DFT results

Calculations on Sn₂Ge₂SSe₃ (R3m, No. 160) with DFT (PBEsol) (remark: doubtful: it relaxed to a cell whose proportions differ from the given one's by over 8%) yield a bulk modulus B0 of 48 GPa.

Calculations on Ga₄BAs₅ (I4̄m2, No. 119) (+2% [100] uniaxial strain, lateral dimensions fixed) with revPBE0 yield a calculated band gap Eg of 1.68 eV.

With hybrid DFT (HSE06), we obtain for MgCd3Hg2S6 (P3m1) (+0.8% uniaxial strain along [11-20]) a min. optical phonon freq. at Γ (imag. as negative) of 23.68 cm^-1.

With HISS+SOC, we obtain for ZnAl6SiN8 (P-42m) a calculated band gap Eg of 4.40 eV.